First-principles data

a free-standing (101) film of 12 cation layers cut from monoclinic (P21/c) ZrO2, bare | r²SCAN+rVV10 (remark: not checked against measurements) | surface formation energy (mean of both faces) 1.94 J/m2 | excess energy over the monoclinic bulk crystal (space group P21/c) 418.2 meV per cation | magnitude of the vacuum potential step across the slab 0.01 eV
freestanding (100)-oriented antipolar Pbca Hf0.5Zr0.5O2 thin film with a thickness of 6 cation layers, indexing cell 10.0 × 5.2 × 5.1 Å, alternate-plane Hf/Zr order, substitution per face: 2 NH for O per 27 Å² | r²SCAN on r²SCAN+rVV10 geometries (remark: not checked against measurements) | surface formation energy (mean of both faces, relative to the crystal and free NH3 and H2O at 0 K) 3.12 J/m2 | energy above the monoclinic bulk (space group P21/c), with NH3 and H2O referenced to the free molecules at 0 K 900.5 meV per cation | parent bulk phase energy with the monoclinic (P21/c) bulk set to zero 40.9 meV per cation | total-energy change per substitution of NH for O on the bare film, with uptake of NH3 and release of H2O (negative when energetically favoured) 0.936 eV
unsupported 2-cation-layer HfO2 (110) slab cleaved from the tetragonal P42/nmc phase, indexed in a 3.6 × 3.6 × 5.2 Å basis, double-sided H2O adsorption, 2 per side per 26 Å² cell | one-shot HSE06 on r²SCAN+rVV10 orbitals and geometries (remark: the same calculation in r2SCAN+rVV10 missed its lab check) | surface formation energy (mean of both faces, relative to the crystal and free H2O at 0 K) -0.13 J/m2